Computed values

gas-phase ion-pair production with cation rearrangement (e⁻ + SnH2(SiH3) → SnH(SiH3)⁺ + H⁻ + e⁻) / ωB97M-V//ωB97X-D3(BJ) (remark: not checked against measurements) / 0 K thermochemical limit for the reaction 8.72 eV
pristine Si(100) in the p(2×2) buckled-dimer reconstruction after an uptake of 3.4 F atoms nm⁻², recoil ejection of F from the surface, outward normal impulse on an outermost fluorine atom bound to 1 surface silicon atom, 1.18 nm² simulation cell at 0 K / RPBE on r2SCAN geometries (remark: the same calculation in r2SCAN missed its lab check on differences between elements' cohesive energies) / unrelaxed removal energy of neutral F (all atoms fixed) 5.52 eV
rutile GeO2, hafnium-on-germanium substitution, zero net charge / r2SCAN + T-matrix (remark: not checked against measurements) / frequency of resonant phonon scattering 2.0 THz
gaseous Mo(CO)6, name: hexacarbonylmolybdenum / PBE0-D3(BJ)//ωB97X-D3(BJ) / first vertical ionization energy 8.68 eV / adiabatic IP 8.42 eV
C (space group Fd-3m), vacancy–vacancy defect pair (v_{C}–v_{C}), ground-state structure at each charge state q / r²SCAN / relaxation volume ΔV_rel of the -2 charge state, Fermi energy at the valence band edge -0.1 Å^3 / relaxation volume of the defect with charge -2, electron chemical potential at the CBM -1.8 Å^3 / dΔE_f/dε for (001) in-plane biaxial strain (positive in tension), q = -2, εF = 0 at the VBM 6 meV/% / strain derivative of the defect formation energy for uniaxial stress along [110] (tensile strain positive), charge state -2, EF at the VBM, minimum over defect orientations -12 meV/% / formation energy change per unit tensile strain under [110] uniaxial stress, highest value over orientations, q = -2, EF at the valence band maximum 18 meV/%
bare Ru(0001) surface, reaction RuO4 → RuO4* (between the inhibitors) at a full inhibitor layer of butanal (bound by butanal → C4H7O* + ½ H2; 3.8 per nm²), slab cell with a surface area of 1.57 nm² / r2SCAN+rVV10 (remark: not checked against measurements; the inhibitors move aside, over an unknown barrier; the top may be a constrained point on the way into the layer) / apparent activation energy relative to the separated reactants -0.60 eV
dissociative ionization of gas-phase (CH2SiH3)2 by electron impact to give SiH3CHCH2SiH3⁺ + H + 2e⁻, parent molecule: 1,4-disilabutane / ωB97M-V//ωB97X-D3(BJ) (remark: not checked against measurements) / 0 K thermochemical limit for the reaction 10.93 eV
amorphous In-Ga-Zn-O (In:Ga:Zn = 3:2:1), O atom (bonded to 1 In, 1 Ga and 1 Zn; 3.60 Å from the defect) at an O vacancy holding one H (charge +1; as H on metal; the missing O was bonded to 2 In and 1 Zn; nearest metals In at 1.9 Å, Zn at 2.3 Å, In at 2.6 Å, Ga at 2.9 Å and Ga at 3.3 Å) / r²SCAN (remark: not checked against measurements; a learned potential made the glass; includes a lasting rearrangement of the glass; without the cell's charged background, about 0.2 eV higher per unit of positive charge; with the core hole its sign may differ) / O 1s BE shift (initial state only) vs. mean O BE of the defect-free film -0.35 eV / initial-state O 1s core-level binding energy shift relative to the same atom in the defect-free structure 0.05 eV
TiN (space group Fm-3m), under (110)[1-10] shear, all other stress components relaxed / r²SCAN (remark: not checked against measurements; approximate; only a few wavevectors were tested) / ideal strength (true stress, limited by phonon instability) 25.6 GPa / critical engineering shear strain γc for the first lattice instability 12.4 %
a-InGaZnO4 model prepared by cooling at 270 K/ps, O atom (bonded to 2 In and 1 Zn; 2.86 Å from the defect) at an O vacancy holding one H (charge -1; as H on metal; the missing O was bonded to 1 In, 1 Ga and 2 Zn; nearest metals Ga at 1.9 Å, Zn at 2.4 Å, Zn at 2.5 Å, In at 2.9 Å and Ga at 3.4 Å) / r²SCAN (remark: such values missed their lab check; a learned potential made the glass; it may ionize in a larger cell; metals trap two of the electrons, and in HSE06 such forms are almost never as stable as charge +1) / C_Q (e²qQ/h) of ¹⁷O 4.29 MHz / asymmetry parameter of the nuclear quadrupole interaction 0.28
gaseous AlCl3(C2H4)⁻, doublet, anion of: trichloro(ethylene)aluminium / ωB97X-D3(BJ) / max. bond angle Cl-Al-Cl 109 deg
gas-phase dissociative electron attachment e⁻ + InBr3(SMe2) → InBr2(SMe2) + Br⁻ / PBE0-D3(BJ)//ωB97X-D3(BJ) (remark: not checked against measurements) / 0 K thermochemical limit for the reaction 0.12 eV
wurtzite Al0.67Sc0.33N alloyed with Ga at 25% of the cation sites, zero external stress, random alloy modelled by one Al20Sc16Ga12N48 SQS, no domain walls / DFT-LDA (remark: not checked against measurements) / elastic modulus C11 302 GPa / elastic modulus C12 155 GPa / elastic modulus C13 137 GPa / elastic modulus C33 207 GPa / elastic modulus C44 90 GPa
nitrogen substituting for oxygen in amorphous indium gallium zinc oxide (In:Ga:Zn = 4:1:1), charge 0, with N bonded to Ga at 1.99 Å, Zn at 2.10 Å, In at 2.12 Å, In at 2.26 Å / r²SCAN (remark: a learned potential made the glass) / net atomic charge of that N from Bader analysis -1.26 e
gas-phase reaction SiF2(OH)2 → SiF2(OH) + OH / r2SCAN-D4//PBE0-D3(BJ) (remark: not checked against measurements) / DH_298 (bond dissociation enthalpy) 552.9 kJ/mol
bcc-Ta ATGB Σ3 (110)/(114) (tilt axis [1-10]) / r²SCAN (remark: may depend on the cell's size) / minimum Ta-Ta distance 2.70 Å
In-Zn-O in the amorphous phase (In:Zn at. ratio 1:1), O atom (neighbours Zn at 2.04 Å (which has 5 O), In at 2.06 Å (5 O), In at 2.09 Å (5 O), Zn at 2.10 Å (5 O)), quenched sample no. 4, free of defects, convolved with a 1 eV broadening function, energies calibrated on the observed peak of ZnO / r2SCAN with a full core hole (remark: not checked against measurements; a learned potential made the glass) / maximum cross-section σ_max of the 1st of 3 O K-edge absorption peaks 1.10 Mb / O K-edge XAS peak cross-section (peak 2 of 3) 0.47 Mb / peak absorption cross section σ_peak at the oxygen K edge (3rd peak out of 3) 0.66 Mb
amorphous In-Ga-Zn-O (In:Ga:Zn = 2:2:1), O atom (bonded to 1 In and 2 Zn at 1.90 to 2.09 Å), quenched structure 7, no defects / r²SCAN (remark: such values missed their lab check; a learned potential made the glass) / C_Q (e²qQ/h) of ¹⁷O 5.22 MHz / asymmetry parameter of the nuclear quadrupole interaction 0.76
dissociative ionization of gas-phase MoCl3 by electron impact to give MoCl2⁺ + Cl + 2e⁻ / ωB97M-V//ωB97X-D3(BJ) (remark: not checked against measurements) / 0 K thermochemical limit for the reaction 12.62 eV
amorphous In-Ga-Zn-O (In:Ga:Zn = 1:3:6), Zn atom (neighbours O at 1.90, 1.95, 1.97 and 2.10 Å; nearest metal Zn at 2.75 Å), quenched structure 2, no defects / r²SCAN (remark: not checked against measurements; a learned potential made the glass) / Zn 1s BE shift (initial state only) vs. mean Zn BE of the defect-free film 0.09 eV
HBr adsorbed on amorphous SiO2 with 4.1 Si-CH3 per nm², coverage 0.69 per nm², intact / ωB97M-V//r2SCAN+rVV10 (remark: not checked against measurements; one small patch, and a learned potential made the glass) / adsorption energy E_ads (negative = exothermic) -0.36 eV
the reaction CH3NC* → CH3* + CN* on Mo/N-terminated β-Mo2N(001) / harmonic transition-state theory on rev-vdW-DF2 (remark: this method missed its lab check on barriers) / log₁₀ of the forward rate constant kf (s⁻¹) at 200 °C -0.1 / log₁₀ of the forward rate constant kf (s⁻¹) at 300 °C 2.2 / log₁₀ of the forward rate constant kf (s⁻¹) at 400 °C 3.9 / log10 of the site-normalized backward rate constant in s⁻¹ at unit coverages, 300 °C -1.1
Nb (space group Im-3m), N bound to a monovacancy, relative to the vacancy-free host, N adjacent to 6 Nb, NH3 as N source and H2 as by-product / r2SCAN+rVV10 on rescaled r2SCAN geometries (remark: not checked against measurements) / solution energy without ZPE correction 0.67 eV / E_sol incl. r2SCAN ZPE 0.25 eV
diamond (Fd-3m structure) in which nitrogen substitutes for 1.56% of the carbon atoms (2.8×10²¹ impurities per cubic centimeter), neutral dopants in a periodic supercell, lattice constants fixed at the undoped r2SCAN values, 3m site symmetry, without SOC / HSE06 on r2SCAN geometries (remark: not checked against measurements) / calculated mean energy of the majority-spin N p level in the gap (above the valence band edge) 2.41 eV / calculated bottom of the majority-spin N p level in the gap (above the valence band edge) 2.31 eV / calculated top of the majority-spin N p level in the gap (above the valence band edge) 2.54 eV / fractional occupation of the in-gap N p level in the majority spin channel 100 % / share on N of the majority-spin N p level in the gap 27 %